Simulation summary

CsCl-type NiAl bicrystal with Ru-for-Al substitution at its Σ5 (210)[001] symmetric tilt boundary, 1.36 solutes per nm² of boundary by RPBE (remark: not checked against measurements) → segregation energy at the most favorable site relative to the corresponding bulk NiAl site, negative if segregating -1.06 eV
cubic SrTiO3 (Pm-3m) with Sb on 6.25% of the Ti sites (1.0×10²¹ cm⁻³), periodic array of neutral dopants, at the undoped r2SCAN lattice, no spin-orbit coupling by DFT-r2SCAN (remark: not checked against measurements; forms that distort the whole host were lower) → ΔEV on doping (host-core aligned) -0.075 eV, VBM spectral weight 100 %, projection of the VBM state onto Sb 0.0 %, CBM energy of the doped crystal relative to the pristine CBM, after alignment at the host cores 0.111 eV, Bloch spectral weight of the CB edge 90 %, Sb-projected weight of the conduction-band edge 0.1 %
cleavage of the Si–Ge bond by HF in water for the Si(GeH₃)(OH)₂-GeH₃ cluster model of SiGe, 6 extra explicit H2O, [etchant] = 1 M, associative pathway by ωB97M-V/C-PCM//B3LYP-D4 (remark: this method missed its lab check) → relative Gibbs energy of the post-reaction complex (25 °C, separated reactants as zero) -91.8 kJ mol⁻¹
In-Zn-O in the amorphous phase (In:Zn at. ratio 2:1), O atom (bonded to 2 In and 1 Zn; 3.46 Å from the defect) at interstitial H (charge +1; as a hydroxyl; nearest metals Zn at 2.4 Å, In at 2.5 Å, Zn at 2.5 Å, In at 2.9 Å and Zn at 3.1 Å) by LAK on r2SCAN geometries (remark: such values missed their lab check; a learned potential made the glass) → electric quadrupole coupling constant C_Q of the O-17 nucleus -3.97 MHz
gaseous MoO2Cl2, name: dichlorodioxomolybdenum by binary-encounter-Bethe (BEB) theory on G0W0 levels//ωB97X-D3(BJ) (remark: not checked against measurements) → total electron-impact ionization cross section at 200 eV 10.8 Å², total electron-impact ionization cross section at 500 eV 6.50 Å², total electron-impact ionization cross section at 1000 eV 3.98 Å²
homogeneous gas-phase protolytic reaction between TaBr₅ and PH₃ producing Ta(PH₂)Br₄ and HBr by transition-state theory with Eckart tunneling on ωB97M-V//ωB97X-D3(BJ) (remark: this method missed its lab check on rates) → common logarithm of the high-pressure limiting rate coefficient in cm³ molecule⁻¹ s⁻¹ at 100 °C -26.2, common logarithm of the high-pressure limiting rate coefficient in cm³ molecule⁻¹ s⁻¹ at 200 °C -23.5, common logarithm of the high-pressure limiting rate coefficient in cm³ molecule⁻¹ s⁻¹ at 300 °C -21.8, common logarithm of the high-pressure limiting rate coefficient in cm³ molecule⁻¹ s⁻¹ at 400 °C -20.5
4H-SiC (space group P63mc), Mg on Si's site next to P on C's site, 4H polytype, charge -1, on the C site with 4 Si at 1.89 Å and the Si site with 4 C at 1.88 to 1.89 Å, atom: Si with 3 C at 1.86 to 1.88 Å and 1 P at 2.12 Å, 2.1 Å from the defect by DFT-r2SCAN → Si Bader charge q (ground state) 2.65 e, defect-induced change in the Bader charge on silicon -0.08 e
IrAl (space group Pm-3m), Br trapped at a vacancy of Ir, Br next to 8 Al and 5 Ir, including the vacancy's formation, Br taken from HBr with release of H2, removed Ir referred to the pure element by r2SCAN+rVV10 on rescaled r2SCAN geometries (remark: not checked against measurements; the real crystal is probably full of vacancies, unlike this ideal one) → solution energy E_sol excluding zero-point energy 6.76 eV, zero-point-corrected dissolution energy (zero-point term from r²SCAN) 6.75 eV
bixbyite In₂O₃ (space group Ia3̄, cubic), Te_{O}, spin magnetic moments of 1 and 0 μB in charge states +3 and +2, respectively, metastable in charge state +3 by DD-r2SCAN (remark: it has rearranged away from the named sites; one charge is never the lowest (negative U); one vibration describes it poorly; the host also self-traps holes; from an extrapolated curve; such barriers missed their lab check, and real ones can be far lower) → classical h⁺ capture barrier (CCD curve crossing, q_initial = +2) 0.02 eV
O at the coincidence interface of Cu(111) with W(110), substituting on the most open Cu site, one solute atom per 1.11 nm², matched at 10:8 surface cells, rotated by 5.3°, W strained by -0.3% and -2.3% by DFT-r2SCAN (remark: not checked against measurements; an idealized interface, with no sites tried inside the W; the solute relaxes over 1 Å off that site) → segregation energy from interstitial solution in bulk copper (negative when the solute is bound) -1.33 eV
hydroxylated rutile SnO₂(110), 4.7 OH_t and 4.7 OH_b per nm², surface O atom (bonded to Sn, and to Ti of the adsorbate; level with the adsorbate-free surface's top heavy atom) beside the adsorbed product of the step O-H* + TiCl4 → O-TiCl3* + HCl, coverage 0.78 × 10¹⁴ cm⁻² by r2SCAN+rVV10 (remark: the product may have lower forms) → bond length d(O-Sn) 2.01 angstrom, O–Ti bond length to the adsorbate 1.73 angstrom
the reaction SiH3Cl* → SiH3* + Cl* on Ru/Si-terminated CsCl-type RuSi(110) precovered with 14.4 Si per nm², 0.97 nm² cell by harmonic transition-state theory on optB88-vdW//rev-vdW-DF2 (remark: the same calculation in rev-vdW-DF2 missed its lab check on clean surfaces' barriers) → 200 °C forward rate constant, log10(k/s⁻¹) 2.5, 300 °C forward rate constant, log10(k/s⁻¹) 4.2, 400 °C forward rate constant, log10(k/s⁻¹) 5.3, base-10 logarithm of the reactive sticking coefficient at 300 °C -7.7